DFT results

* CdHgZn₂Te₄ (space group P4̄m2): r2SCAN meta-GGA theoretical smallest valence-to-conduction band gap at the same k-point 0.881 eV
* pucherite (BiVO₄): TASK theoretical smallest valence-to-conduction band gap at the same k-point 3.228 eV